Calculated properties

Task: estimate the HSE06 result for C incorporated on the Al sublattice complexed with Ca incorporated on the Al sublattice in alpha-Al2O3 (R-3c, No. 167) (ground-state configuration in each charge state) (remark: the supercell may bias an open shell's anisotropy; not checked against measurements).
Answer: E_f(strained) − E_f(unstrained) for q = -1 at E_F = E_VBM, hydrostatic ΔV/V_0 = -1.5% 350 meV, E_f(strained) − E_f(unstrained) for q = -1 at E_F = E_VBM, hydrostatic ΔV/V_0 = +1.5% -357 meV, formation enthalpy change of the defect in charge state -1 with +2% equibiaxial strain in the (001) plane, Fermi energy at the valence-band edge -1145 meV, formation energy at -1% strain under [100] uniaxial stress relative to the unstrained crystal, charge state -1, energetically most favourable orientation, Fermi level at the valence band maximum 109 meV and formation energy at +1% strain under [100] uniaxial stress relative to the unstrained crystal, charge state -1, energetically most favourable orientation, Fermi level at the valence band maximum -289 meV

Q: What does HSE06 give for B incorporated on the C sublattice complexed with vanadium incorporated on the Si sublattice in 4H-SiC (P6_3mc, No. 186) (ground-state configuration in each charge state) (remark: not checked against measurements)?
A: The change in defect formation energy at -1.5% volumetric strain under hydrostatic deformation, charge state 0 is 130 meV, the change in defect formation energy at +1.5% volumetric strain under hydrostatic deformation, charge state 0 is -129 meV, the change in defect formation energy at -2% biaxial strain in the (001) plane for charge state 0 is 462 meV, the change in defect formation energy at +2% biaxial strain in the (001) plane for charge state 0 is -472 meV, the formation energy at -1% strain under [100] uniaxial stress relative to the unstrained crystal, charge state 0, energetically most favourable orientation is 89 meV and the formation energy at +1% strain under [100] uniaxial stress relative to the unstrained crystal, charge state 0, energetically most favourable orientation is -96 meV.

Task: estimate the HSE06 result for As on Si's site next to S on O's site in α-quartz SiO2 (P3221) (in its lowest form at each charge) (remark: not checked against measurements).
Answer: E_f(strained) − E_f(unstrained) for q = -1 at E_F = E_VBM, hydrostatic ΔV/V_0 = -1.5% 99 meV, E_f(strained) − E_f(unstrained) for q = -1 at E_F = E_VBM, hydrostatic ΔV/V_0 = +1.5% -92 meV, formation enthalpy change of the defect in charge state -1 with -2% equibiaxial strain in the (001) plane, Fermi energy at the valence-band edge 288 meV, formation enthalpy change of the defect in charge state -1 with +2% equibiaxial strain in the (001) plane, Fermi energy at the valence-band edge -248 meV, formation energy at -1% strain under [100] uniaxial stress relative to the unstrained crystal, charge state -1, energetically most favourable orientation, Fermi level at the valence band maximum 25 meV and formation energy at +1% strain under [100] uniaxial stress relative to the unstrained crystal, charge state -1, energetically most favourable orientation, Fermi level at the valence band maximum -114 meV

Q: What does HSE06 give for As on Si's site next to S on Si's site in diamond cubic Si (Fd-3m) (in its lowest form at each charge)?
A: The change in defect formation energy at -1.5% volumetric strain under hydrostatic deformation, charge state 0 is 17 meV, the change in defect formation energy at +1.5% volumetric strain under hydrostatic deformation, charge state 0 is -22 meV, the change in defect formation energy at -2% biaxial strain in the (001) plane, most favorable orientation, charge state 0 is -57 meV, the formation energy at -1% strain under [110] uniaxial stress relative to the unstrained crystal, charge state 0, energetically most favourable orientation is -50 meV and the formation energy at +1% strain under [110] uniaxial stress relative to the unstrained crystal, charge state 0, energetically most favourable orientation is -56 meV.